Task: estimate the HISS result for monoclinic Sn2PbS2I2 (C2/m) (remark: doubtful).
Answer: mean electron mass 0.36 m_e

Task: estimate the rVV10 result for monoclinic SnTeS4 (P2/m) (remark: without LO-TO splitting).
Answer: top optical phonon 301 cm-1

Q: What does DFT (r2SCAN) give for RuAl2 (I4/mmm)?
A: The bulk modulus is 185 GPa.

Q: What does DFT (r2SCAN) give for tetragonal HfNbZn6 (P4/mmm)?
A: The phonon-limited resistivity at 300 K is 27.3 μΩ cm.